First-principles data

When Au3Rb4Cl (Im-3m) (start: r²SCAN) is calculated with derived from G0W0@r2SCAN, the calculated absolute deviation of the G₀W₀ quasiparticle gap from 2.3 eV is 0.35 eV.
We ran r2SCAN meta-GGA on PtSr (P63/mmc) and found that its bandwidth of hyperbolic dispersion is 0.00 eV, its C* is 12, its L* is 60, its a* (redness/greenness) is 8, its b* value is -9 and its plasma energy (minimum over polarisation directions) is 2.36 eV.
When ScCl3 (Immm) is calculated with r2SCAN meta-GGA, the density ρ is 2.40 g/cm3 and the energy above the lowest-energy combination of other phases is 48 meV atom⁻¹. As measured, ScCl3 (R-3) has a density of 2.4 g/cm³ (298 K).
We ran r2SCAN meta-GGA on BaCO3 (P6322) and found that its magnetization M is 0.0 μB per atom.